Formula  Theory  Energy per atom referenced to the P-62m structure [meV/atom]
cubic tantalum(III) nitride  PET-OMAD-S (machine-learned potential)  240.8